compound & theory & D$_{calc}$ [g/cm3] & decomposition energy ΔE$_d$ (compound minus competing phases) [meV atom⁻¹] & N(E$_F$) [per eV per atom] \\
\hline
rocksalt ScAs & DFT (PBEsol) & 5.03 & -304 & 0.14 \\